| Crystal | Space group | Case | Theory | Result |
|---|---|---|---|---|
| Ti6AgSn | P-6m2 | 119Sn Mössbauer spectrum | r2SCAN meta-GGA | Sn IS vs. CaSnO<sub>3</sub> or SnO<sub>2</sub> 1.49 mm/s; Sn quadrupole splitting 0.12 mm/s; tin electric field gradient (V<sub>zz</sub>) 1.25 ×10²¹ V/m²; EFG asymmetry parameter η at the Sn site 0.99 |
| cubic YbPd<sub>2</sub>Sn | #225 | 119Sn Mössbauer parameters | r2SCAN meta-GGA | Sn IS vs. CaSnO<sub>3</sub> or SnO<sub>2</sub> 1.61 mm/s; Sn quadrupole splitting 0.00 mm/s |